When AgCd2AlSe4 in I-42m, #121 is calculated with an optimally tuned hybrid (PBE-based), the short-range HFX fraction α_SR (tuned) is 35.3 % and the position variance ⟨r²⟩ − ⟨r⟩² of the tuning Wannier function is 2.70 Å².